{"compound": "Ca2Pt3AgAl4", "space_group": "P-4m2, No. 115", "method": "r2SCAN", "formation energy per atom [eV/atom]": -0.91}
{"compound": "Ti4WIr3", "space_group": "I4/mmm", "method": "r2SCAN", "formation energy per atom [eV/atom]": -0.80}
{"compound": "Sr2TeF2", "space_group": "I4/mmm, No. 139", "method": "r2SCAN", "formation energy per atom [eV/atom]": -3.35}
{"compound": "Cs2MgBr3Cl", "space_group": "Immm", "method": "r2SCAN+rVV10", "formation energy per atom [eV/atom]": -2.05}
{"compound": "InGaS3", "space_group": "P1, No. 1", "method": "r2SCAN+rVV10", "formation energy per atom [eV/atom]": -0.75}
{"compound": "Sc2TaC3", "space_group": "C2/m, No. 12", "method": "r2SCAN", "formation energy per atom [eV/atom]": -0.68}
{"compound": "Y3Fe2Ni7", "space_group": "R-3m, No. 166", "method": "r2SCAN", "formation energy per atom [eV/atom]": -0.30}
{"compound": "Na6FeH8", "space_group": "Fm-3m, No. 225", "method": "r2SCAN", "formation energy per atom [eV/atom]": -0.21}
{"compound": "HgI2-type ZnCl2", "lab value": "ZnCl2 (phase not stated): formation enthalpy = -416 kJ/mol (298 K)", "method": "r2SCAN+rVV10", "formation energy per atom [eV/atom]": -1.42}
{"compound": "Mg2ZrZn3", "space_group": "P4/mmm, No. 123", "method": "r2SCAN", "formation energy per atom [eV/atom]": -0.18}
{"compound": "Ca6MnO8", "space_group": "Fm-3m, No. 225", "method": "r2SCAN+U", "formation energy per atom [eV/atom]": -3.04}
{"compound": "Hf8Ni3Ag", "space_group": "P4/mmm, No. 123", "method": "r2SCAN", "formation energy per atom [eV/atom]": -0.24}
{"compound": "CuNbO3Cl", "space_group": "P-1, No. 2", "method": "r2SCAN+U", "formation energy per atom [eV/atom]": -2.02}
{"compound": "NbCo2Ir", "space_group": "Cmcm, No. 63", "method": "r2SCAN", "formation energy per atom [eV/atom]": -0.28}
{"compound": "CsK4Pu3O12", "space_group": "C2/m", "method": "r2SCAN+U", "formation energy per atom [eV/atom]": -2.37}
{"compound": "Nb4V2Zn3C3", "space_group": "C2/c, No. 15", "method": "r2SCAN", "formation energy per atom [eV/atom]": -0.43}
{"compound": "Sr2IrPtIn4", "space_group": "Amm2, No. 38", "method": "r2SCAN", "formation energy per atom [eV/atom]": -0.66}
{"compound": "CdIn5Ga4", "space_group": "P4/mmm", "method": "r2SCAN", "formation energy per atom [eV/atom]": 0.09}
{"compound": "Na2Mo2O5(SeO3)2", "space_group": "C2/c, No. 15", "method": "r2SCAN", "formation energy per atom [eV/atom]": -1.70}
{"compound": "Y5Si4", "space_group": "P4_12_12, No. 92", "method": "r2SCAN", "formation energy per atom [eV/atom]": -0.84}
{"compound": "NaTlCa2O4", "space_group": "Imma", "method": "r2SCAN", "formation energy per atom [eV/atom]": -2.19}
{"compound": "TiNbVAl", "space_group": "F-43m, No. 216", "method": "r2SCAN", "formation energy per atom [eV/atom]": -0.28}
{"compound": "Zr6CoNi", "space_group": "I4/mmm, No. 139", "method": "r2SCAN", "formation energy per atom [eV/atom]": -0.14}
{"compound": "Sc2OSe2", "space_group": "C2/m, No. 12", "method": "r2SCAN", "formation energy per atom [eV/atom]": -2.56}
{"compound": "Mn3SbO8", "space_group": "P6_3mc, No. 186", "method": "r2SCAN+U", "formation energy per atom [eV/atom]": -1.74}
{"compound": "K2DySbTe4", "space_group": "P2/m, No. 10", "method": "r2SCAN+rVV10", "formation energy per atom [eV/atom]": -1.13}
{"compound": "V5Mn6Ga", "space_group": "Immm", "method": "r2SCAN", "formation energy per atom [eV/atom]": -0.26}
{"compound": "CsKMnF4", "space_group": "I4mm, No. 107", "method": "r2SCAN+U", "formation energy per atom [eV/atom]": -2.99}
{"compound": "LaCo9Si4", "space_group": "I4/mcm, No. 140", "method": "r2SCAN", "formation energy per atom [eV/atom]": -0.39}
{"compound": "C11H12ClN", "space_group": "P2_1, No. 4", "method": "r2SCAN+rVV10", "formation energy per atom [eV/atom]": -0.14}
{"compound": "C12H11ClN4O2Pd", "space_group": "C2/m", "method": "r2SCAN+rVV10", "formation energy per atom [eV/atom]": -0.08}
{"compound": "Ti5In4Al", "space_group": "P4/mmm", "method": "r2SCAN", "formation energy per atom [eV/atom]": -0.29}